compound; space group; theory; avg. NN distance at the Ga site (5 neighbors) [Å]
Ga4SeTe5; Cm, #8; rev-vdW-DF2; 2.808